First-principles data

| Compound | Space group | Method | Result |
|---|---|---|---|
| Ni<sub>5</sub>Ba<sub>6</sub>O<sub>15</sub> | R32, No. 155 | r2SCAN+U | mean on-site interatomic force constant (IFC) for Ba 105 N/m; mean on-site interatomic force constant (IFC) for Ni 472 N/m; mean on-site interatomic force constant (IFC) for O 182 N/m |
| Ru<sub>2</sub>YP<sub>2</sub> | I4/mmm, No. 139 | r2SCAN | mean on-site interatomic force constant (IFC) for Y 101 N/m; mean on-site interatomic force constant (IFC) for Ru 260 N/m; mean on-site interatomic force constant (IFC) for P 197 N/m |
| MnK<sub>3</sub>H<sub>5</sub> | I4/mcm, No. 140 | r2SCAN | mean on-site interatomic force constant (IFC) for K 27 N/m; mean on-site interatomic force constant (IFC) for Mn 160 N/m; mean on-site interatomic force constant (IFC) for H 42 N/m |
| HfSnO4 | I41md | r2SCAN | mean on-site interatomic force constant (IFC) for Hf 345 N/m; mean on-site interatomic force constant (IFC) for Sn 400 N/m; mean on-site interatomic force constant (IFC) for O 221 N/m |
| Y<sub>2</sub>NBr<sub>2</sub>Cl | C2/m, No. 12 | r2SCAN+rVV10 | mean on-site interatomic force constant (IFC) for Y 184 N/m; mean on-site interatomic force constant (IFC) for N 189 N/m; mean on-site interatomic force constant (IFC) for Br 72 N/m; mean on-site interatomic force constant (IFC) for Cl 81 N/m |
| CdGdCsSe<sub>3</sub> | Cmcm, No. 63 | r2SCAN+rVV10 | mean on-site interatomic force constant (IFC) for Cs 26 N/m; mean on-site interatomic force constant (IFC) for Gd 106 N/m; mean on-site interatomic force constant (IFC) for Cd 104 N/m; mean on-site interatomic force constant (IFC) for Se 92 N/m |
| HfP<sub>2</sub>S<sub>6</sub> | Fdd2, No. 43 | r2SCAN+rVV10 | mean on-site interatomic force constant (IFC) for Hf 212 N/m; mean on-site interatomic force constant (IFC) for P 385 N/m; mean on-site interatomic force constant (IFC) for S 164 N/m |
| AlCa<sub>3</sub>Sb<sub>3</sub> | Pnma, No. 62 | r2SCAN+rVV10 | mean on-site interatomic force constant (IFC) for Ca 63 N/m; mean on-site interatomic force constant (IFC) for Al 104 N/m; mean on-site interatomic force constant (IFC) for Sb 93 N/m |
| PdRb<sub>2</sub>P<sub>2</sub> | Cmcm, No. 63 | r2SCAN+rVV10 | mean on-site interatomic force constant (IFC) for Rb 30 N/m; mean on-site interatomic force constant (IFC) for Pd 140 N/m; mean on-site interatomic force constant (IFC) for P 138 N/m |
| Zn<sub>4</sub>Se<sub>3</sub>S | P-43m, No. 215 | r2SCAN | mean on-site interatomic force constant (IFC) for Zn 102 N/m; mean on-site interatomic force constant (IFC) for Se 146 N/m; mean on-site interatomic force constant (IFC) for S 140 N/m |
| YCaSe<sub>2</sub>F | P4/nmm, No. 129 | r2SCAN | mean on-site interatomic force constant (IFC) for Ca 81 N/m; mean on-site interatomic force constant (IFC) for Y 130 N/m; mean on-site interatomic force constant (IFC) for Se 91 N/m; mean on-site interatomic force constant (IFC) for F 78 N/m |
| NbNaS<sub>2</sub> | P6<sub>3</sub>/mmc, No. 194 | r2SCAN | mean on-site interatomic force constant (IFC) for Na 50 N/m; mean on-site interatomic force constant (IFC) for Nb 308 N/m; mean on-site interatomic force constant (IFC) for S 172 N/m |
| AlSiP | P3m1 | r2SCAN | mean on-site interatomic force constant (IFC) for Al 178 N/m; mean on-site interatomic force constant (IFC) for Si 212 N/m; mean on-site interatomic force constant (IFC) for P 202 N/m |
| Cu<sub>2</sub>Rb<sub>3</sub>Cl<sub>7</sub> | Ccce, No. 68 | r2SCAN+rVV10 | mean on-site interatomic force constant (IFC) for Rb 29 N/m; mean on-site interatomic force constant (IFC) for Cu 114 N/m; mean on-site interatomic force constant (IFC) for Cl 60 N/m |
| Ba2FeO4 | P21/c | r2SCAN+U | mean on-site interatomic force constant (IFC) for Ba 94 N/m; mean on-site interatomic force constant (IFC) for Fe 473 N/m; mean on-site interatomic force constant (IFC) for O 150 N/m |
| RhCa<sub>3</sub>O<sub>6</sub> | R-3, No. 148 | r2SCAN | mean on-site interatomic force constant (IFC) for Ca 138 N/m; mean on-site interatomic force constant (IFC) for Rh 595 N/m; mean on-site interatomic force constant (IFC) for O 172 N/m |